When C15 NbCo2 in Fd-3m is calculated with PBEsol, the density of states within about 0.2 eV of the Fermi level is 1.562 states/eV per atom and the largest spin moment on one atom is 0.000 μB.
When CoPdNi2 in C2/m (uniaxial strain ε = -1% along [100]) is calculated with PBE, the density of states within about 0.2 eV of the Fermi level is 1.267 states/eV per atom, the mean Fermi velocity is 2.515 10⁵ m/s, the spin polarisation near the Fermi level is -76.21 %, the largest spin moment on one atom is 1.824 μB, the energy relative to the unstrained cell is 1.088 meV/atom and the uniaxial stress, positive in tension is -2.598 GPa.
When Al4Te in P42/nmc is calculated with r2SCAN, the density of states within about 0.2 eV of the Fermi level is 0.411 states/eV per atom.
We ran r2SCAN on TiTaNbC3 in P3m1 (+2.25% equibiaxial strain in (10-10)) and found that its density of states within about 0.2 eV of the Fermi level is 0.309 states/eV per atom.
When GeSi2C2Sn in P3m1 is calculated with rSCAN, the density of states within about 0.2 eV of the Fermi level is 0.278 states/eV per atom.
When TiCoAgAl in P4mm (-1.2% equibiaxial strain in (001)) is calculated with WC, the density of states within about 0.2 eV of the Fermi level is 0.889 states/eV per atom, the energy relative to the unstrained cell is 1.458 meV/atom and the mean in-plane stress, positive in tension is -1.319 GPa.
We ran PBEsol+SOC on SnGe3 in P3m1 (+1.6% equibiaxial strain in (0001)) and found that its density of states within about 0.2 eV of the Fermi level is 0.094 states/eV per atom, its energy relative to the unstrained cell is 5.427 meV/atom and its mean in-plane stress, positive in tension is 2.053 GPa.
When AlBNP in P3m1 is calculated with optB88-vdW, the density of states within about 0.2 eV of the Fermi level is 0.126 states/eV per atom.
We ran rev-vdW-DF2 on Ti3Bi in P63/mmc and found that its density of states within about 0.2 eV of the Fermi level is 1.513 states/eV per atom.
We ran PBEsol on Ta3Mo3ZnGe in R3 and found that its density of states within about 0.2 eV of the Fermi level is 0.788 states/eV per atom.
When ZrMoS4 in P-6m2 (+3% biaxial strain in the (0001) plane, other dimensions held) is calculated with rev-vdW-DF2 (remark: doubtful), the density of states within about 0.2 eV of the Fermi level is 0.195 states/eV per atom.
When HfSTe in P3m1 is calculated with LDA, the density of states within about 0.2 eV of the Fermi level is 0.254 states/eV per atom and the mean Fermi velocity is 4.306 10⁵ m/s.
When a sheet of Sr2FeO2I2 is calculated with PBEsol, the density of states within about 0.2 eV of the Fermi level is 0.286 states/eV per atom, the spin polarisation near the Fermi level is -74.92 % and the largest spin moment on one atom is 3.069 μB.
We ran PBEsol on PbNdV2O5 in P4/mmm and found that its density of states within about 0.2 eV of the Fermi level is 1.003 states/eV per atom, its spin polarisation near the Fermi level is 58.35 % and its largest spin moment on one atom is 2.953 μB.
When NbSiC2 in R3m is calculated with PBE, the density of states within about 0.2 eV of the Fermi level is 0.469 states/eV per atom and the mean Fermi velocity is 3.320 10⁵ m/s.
When Co4Ti3Al in Im-3m is calculated with LDA, the density of states within about 0.2 eV of the Fermi level is 1.111 states/eV per atom, the spin polarisation near the Fermi level is 10.76 % and the largest spin moment on one atom is 0.265 μB.